SrSnF6 (R-3m, #166)
functional: PBEsol
onset of strong absorption (10 per μm): 6.078 eV
reflectance at 589 nm: 4.923 %
refractive index at 589 nm: 1.570
extinction coefficient at 589 nm: 0.000
refractive index at 193 nm: 1.863
extinction coefficient at 193 nm: 0.260

PdCoGe (P-62m, #189), neutral antisite Co on the Ge sublattice (next to 3 Co, 2 Ge and 6 Pd), 27 atoms/cell
functional: HISS
remark: not the ground state
density of states within about 0.4 eV of the Fermi level: 0.241 states/eV per atom
spin polarisation near the Fermi level: -16.28 %
net spin moment of the cell: 18.22 μB
largest spin moment on one atom: 1.965 μB

Ta3W3B4 (Cm, #8), substitutional N on the B site (site 1 of 3), site fraction 1/12
functional: PBEsol
substitution energy: 1.91 eV

MgCd2S3 (P3m1, #156), substitutional Bi on the S site (site 1 of 6), site fraction 1/18
functional: TASK
net spin moment of the cell: 1.006 μB
largest spin moment on one atom: 0.380 μB

LaNbMnGe2 (I-4m2, #119)
functional: rev-vdW-DF2
net moment: 0.38 μB per atom

Ti4Co3Ni (Amm2, #38)
functional: r2SCAN
mean distance from Ni to its 11 nearest neighbours: 2.659 Å

PdAu2Sn2 (C2/c, #15), (001) surface, film 6.6 angstroms in thickness
functional: PET-OMat-S (machine-learned potential)
surface energy: 0.54 J/m²

K3ScTa2O9 (P-3m1, #164), neutral Ta vacancy, supercell size: 30 atoms, reference: pure elements
functional: PBEsol
defect formation energy: 17.40 eV

HfNbNiSi2 (C2/m)
functional: r2SCAN
volume: 14.8 Å³ per atom

BaCuPS4 (I-4, #82)
functional: SCAN+rVV10
computed smallest direct gap: 2.466 eV

BeZnTe2 (Pna21), (010) surface, 16.5 Å film
functional: HLE17
ionization potential: 6.62 eV

Y2Pd2In (P4/mbm, #127), (100) surface, film 11.5 angstroms in thickness
functional: MS-B86bl
remark: doubtful: it includes the strain energy of another functional's geometry
surface energy: 1.32 J/m²